GAM predicts that NiPt [R-3m, No. 166] (remark: without LO-TO splitting) has an ω_max(Γ) of 245 1/cm.
DFT-HSE06 gives Ag2In3Sn [Fmm2, No. 42] a D(E) averaged from about 0.4 eV below to about 0.4 eV above EF of 0.336 states/eV per atom.
DFT-PBEsol predicts that MgCdSeS [P1] (remark: without LO-TO splitting) has an ω_max(Γ) of 351 1/cm.
MACE-MPA-0 (machine-learned potential) gives As4BGa2In [Pm, No. 6] an E_f of -0.06 eV atom⁻¹.